{"formula": "MgZnO₂", "sg": "P-6m2", "case": "+2% equibiaxial strain in (10-10)", "xc": "DFT-HSE06", "calculated band-gap energy [eV]": 2.81, "observed": "Mg0.5Zn0.5O (alloy): band gap 4.5 eV (film)"}